Simulation summary

1. the reaction Ni(acac)2(g) + 2 SiH2Cl2(g) → NiSi(s) + 2 Hacac(g) + SiCl2(g) + 2 HCl(g), Hacac: acetylacetone (enol), acac: acetylacetonate: ωB97M(2) with measured sublimation enthalpies and rev-vdW-DF2's formation energy of the solid (remark: the same calculation in ωB97M-V missed its lab check) reaction enthalpy at 298 K 1.98 eV
2. reaction Sc(N(CH3)2)3(g) + 1/2 Si2H6(g) → ScSi(s) + 3 CH3NCH2(g) + 3 H2(g): ωB97M-V with measured sublimation enthalpies and rev-vdW-DF2's formation energy of the solid (remark: this method missed its lab check) reaction enthalpy at 298 K 1.98 eV
3. 5 Ti(CH3)Cl3(g) + 3 SiCl4(g) + 16 H2(g) → Ti5Si3(s) + 5 CH4(g) + 27 HCl(g): CCSD(T) with measured sublimation enthalpies and rev-vdW-DF2's formation energy of the solid reaction enthalpy at 298 K 15.28 eV
4. W(C6H6)2/O2 process for W, W(C6H6)2(g) + 6 O2(g) → W(s) + 12 CO(g) + 6 H2(g): ωB97M(2) with measured sublimation enthalpies (remark: the same calculation in ωB97M-V missed its lab check) reaction enthalpy at 298 K -16.61 eV
5. reaction CoCp2(g) + 20 H2O(g) → Co(s) + 10 CO2(g) + 25 H2(g): ωB97M-V with measured sublimation enthalpies (remark: this method missed its lab check) reaction enthalpy at 298 K 6.40 eV
6. reaction Pt(CH3)2(cod)(g) + 45/2 O3(g) → Pt(s) + 10 CO2(g) + 13/2 H2(g) + 45/2 O2(g) + 5/2 H2O(g), cod: 1,5-cyclooctadiene: ωB97M-V with measured sublimation enthalpies (remark: this method missed its lab check) reaction enthalpy at 298 K -90.08 eV
7. reaction Ti(N(CH3)2)4(g) + 2 SiH4(g) → TiSi2(s) + 2 HN(CH3)2(g) + 2 CH3NCH2(g) + 4 H2(g): ωB97M-V with measured sublimation enthalpies and rev-vdW-DF2's formation energy of the solid (remark: this method missed its lab check) reaction enthalpy at 298 K 1.18 eV
8. reaction 1/3 [CuI]3(g) + 1/8 Si2H6(g) → Cu(s) + 1/4 SiI4(g) + 3/8 H2(g): ωB97M-V with measured sublimation enthalpies (remark: this method missed its lab check) reaction enthalpy at 298 K -0.35 eV
9. reaction MoCp2Cl2(g) + 5 O2(g) → Mo(s) + Cl2(g) + 10 CO(g) + 5 H2(g): ωB97M-V with measured sublimation enthalpies (remark: this method missed its lab check) reaction enthalpy at 298 K -11.16 eV
10. reaction TaH3Cp2(g) + 6 SiH2I2(g) → TaSi2(s) + cyclo[CH(SiH3)CHCHCHCH](g) + 3 SiI4(g) + 5/3 CH3CCH(g) + 31/6 H2(g): ωB97M-V with measured sublimation enthalpies and rev-vdW-DF2's formation energy of the solid (remark: this method missed its lab check) reaction enthalpy at 298 K 1.37 eV
11. reaction Ti(N(CH3)2)2Cl2(g) + 3/2 [AlI3]2(g) + 9/2 H2(g) → TiAl(s) + 2 AlCl(g) + HN(CH3)2(g) + CH3NCH2(g) + 9 HI(g): ωB97M-V with measured sublimation enthalpies and rev-vdW-DF2's formation energy of the solid (remark: this method missed its lab check) reaction enthalpy at 298 K 13.72 eV
12. reaction Co(iPr-amd)2(g) + 2 SiH4(g) → CoSi2(s) + 6 C2H4(g) + 4 HCN(g) + 7 H2(g), iPr-amd: N,N'-diisopropylacetamidinate: ωB97M(2) with measured sublimation enthalpies and rev-vdW-DF2's formation energy of the solid (remark: the same calculation in ωB97M-V missed its lab check) reaction enthalpy at 298 K 8.76 eV